Calculated properties

Ge(001)-(2×1), bare except at the reaction site, reaction SiHCl2* → SiHCl* + Cl* (decomposition of an adsorbed fragment; the group's Cl moves to a surface Ge atom that is bonded to its site, and its Si atom bonds to a surface Ge atom that is bonded to its site) at neighbouring atoms of two dimers in one row (Ge-SiHCl2 and Ge-H), 2.56 nm² simulation cell by r²SCAN+rVV10 (remark: a state with two lone dangling bonds may have a lower, spin-polarized form; the reference surface relaxed to a lower form) -> ZPE(final state) − ZPE(initial state) -0.01 eV